DFT results

Q: What does DD-PBE0 on HSE06 geometries give for the H-F pair (H_i–F_i) in monoclinic ZrO2 (P21/c) (charge +1, spin 1/2, about C1 symmetry, nucleus: Zr with 7 O at 2.06 to 2.27 Å, 3.06 Å from the atom with the most spin) (remark: the isotropic part lacks core polarization)?
A: The axial ⁹¹Zr hyperfine coupling b (A∥ = a + 2b) is -0.12 MHz.